Computed values

Task: estimate the r2SCAN+rVV10 result for the ligand transfer O* + Hacac → O-H* + acac*, which hands acac to a top Si atom (originally bonded to 4 O) on a-SiO2, 1.4 free OH per square nanometre (surface area of 1.45 nm² per cell) (remark: one patch of a glass that a learned potential made; the site is in a strained three-membered ring; the surface is metastable, as it has a lower form).
Answer: interatomic O-Si distance in the activated complex (bond made by the reaction) 1.76 angstrom, interatomic H-O distance in the activated complex (bond made by the reaction) 1.06 angstrom, hydrogen-oxygen distance in the transition-state geometry, for the bond that breaks 1.39 angstrom and ω_imag at the TS, lower bound on its absolute value 91 cm⁻¹